Calculated properties

Within PBEsol on r²SCAN geometries, indium impurity atoms dissolved in hexagonal TaN (P-6m2) (chemical-potential range limited by precipitation of the pure elements or by vacancies forming spontaneously, without other compounds as competing phases) (remark: not checked against measurements) is found to have a Ta-rich equilibrium activation enthalpy of interstitial diffusion, with its most stable site as the zero of energy of 13.44 eV and a N-rich equilibrium activation enthalpy of interstitial diffusion, with its most stable site as the zero of energy of 16.11 eV.